Q: What does r2SCAN give for the Zn_{In} defect (site 1 of 6) in In6AlP6As (R3m) (1 in 18)?
A: The lattice constant a is 4.125 Å, the lattice constant c is 71.27 Å, the mean distance from the doped site to its 4 nearest neighbours is 2.394 Å and the change in volume per atom is -1.268 %.

Task: estimate the HSE06 result for Cs2SrF4 (I4/mmm).
Answer: lattice constant a 4.765 Å and lattice constant c 15.03 Å

Q: What does r2SCAN give for the P_{N} defect (site 3 of 6) in ordered Sc0.5Al0.5N (Pm) (1 in 12)?
A: The lattice constant a is 5.344 Å, the lattice constant b is 3.141 Å, the lattice constant c is 7.557 Å, the mean distance from the doped site to its 6 nearest neighbours is 2.330 Å and the change in volume per atom is 7.282 %.

Task: estimate the PBEsol result for ZnIn4Ga5 (P1).
Answer: lattice constant a 5.711 Å, lattice constant b 6.555 Å and lattice constant c 6.739 Å